First-principles data

Crystal, Symmetry, System, Functional, Remark, Calculated band gap [eV]
Bi1 In2 Sb1 Te6, -, "2D sheet, +2% uniaxial strain along a shortest lattice vector, other dimensions held", HSEsol, "doubtful: the step to a band edge, which was taken from another method's bands, may not hold here", 0.30
HfZrO4, P-4m2, +1.6% uniaxial strain along [110], HSE06@PBE, -, 6.16